Computed values

WC gives tetragonal In5Ni (I4/mcm, no. 140) a DOS within ~0.4 eV of E_F of 0.362 states/eV per atom and an energy per atom referenced to the Pmma structure of 10.42 meV atom⁻¹.
LAK predicts that MoO2 (Pa-3) (on the lattice of RuO2) has a DOS within ~0.4 eV of E_F of 0.195 states/eV per atom, a spin polarisation of the electronic states near the Fermi level of 98.52 % and a maximum spin magnetic moment on a single atom of 1.921 Bohr magnetons.
PBEsol+U gives orthorhombic CdCu4MgO6 (Pmm2, no. 25) a DOS within ~0.4 eV of E_F of 0.319 states/eV per atom.
LDA gives orthorhombic AlO5Zr2 (Cmcm, no. 63) a DOS within ~0.4 eV of E_F of 0.257 states/eV per atom.